CsVAs2O7 (C2, monoclinic) ((010)-plane biaxial strain: +4.5%, cell clamped out of plane) was studied in r²SCAN, where its mean NN distance equals 1.857 Å, its minimum first-shell distance around V equals 2.004 Å and its distance from V to its farthest first-shell neighbor equals 2.168 Å.

Within r²SCAN, Mg4RhPd2Ag (R-3m, rhombohedral) (ε_biax = +3% in the (11-20) plane) is found to have a near-Fermi-level density of states (DOS, window half-width ≈ 0.2 eV) of 0.397 states/eV per atom, a strain energy of 13.56 meV/atom and a mean in-plane stress σ_∥ (positive = tensile) of 4.277 GPa.

Within LDA, La4BiS7 (P-4m2, tetragonal) is found to have a volume per atom of 22.6 Å3/atom.

LiHg2TlS4 (I-42m, tetragonal) was studied in LDA, where its calculated band gap equals 0.41 eV.

Within PBEsol, Cs4KCuO2Se (P4/mmm) (remark: doubtful) is found to have a reciprocal of the direction-averaged inverse hole effective mass of 1.951 m0.

nickel digermanide (C2/m, monoclinic) was studied in r²SCAN, where its minimum first-shell distance around Ni equals 2.407 Å and its distance from Ni to its farthest first-shell neighbor equals 2.607 Å.

Within r²SCAN, Hf6IrCo (I4/mmm, tetragonal) is found to have a volume per atom of 19.1 Å3/atom.

Within r²SCAN, MnPt2Co3 (C2/m, monoclinic) (+1.5% axial strain along [010] at fixed cross-section) is found to have a near-Fermi-level density of states (DOS, window half-width ≈ 0.2 eV) of 0.692 states/eV per atom, a spin polarisation in the vicinity of the Fermi level of -55.66 %, a highest spin moment of any atom of 3.848 μB, a strain energy of 2.258 meV/atom and a uniaxial normal stress (compression negative) of 3.556 GPa.